compound  symmetry  system  theory  remark  highest optical phonon frequency at Γ [cm^-1]
Hf4Al2CN  P-3m1  -  DFT (PBEsol)  without LO-TO splitting  616
CsCl-type RhAl  -  biaxially strained by +2% in the (111) plane  DFT-LDA  without LO-TO splitting  312
YSc2AlN4  R-3m  -  HSE06 hybrid DFT  without LO-TO splitting  703
CaBeSi2As4  I-4  -  PET-MAD-S 1.6 (machine-learned potential)  without LO-TO splitting  407
Zr3S2Se4  P-3m1  keeping the Pt3S2Se4 lattice  rVV10  without LO-TO splitting  334
ZrCuIn  F-43m  on the lattice of ZrAuIn  MACE-MPA-0 (machine-learned potential)  without LO-TO splitting  128
LiAg2SbS4  I-4  uniaxial [110] strain of +1%, laterally clamped  DFT (PBEsol)  without LO-TO splitting  359
GaAlNP  P3m1  under uniaxial strain of -0.75% in the [11-20] direction  r2SCAN meta-GGA  without LO-TO splitting  735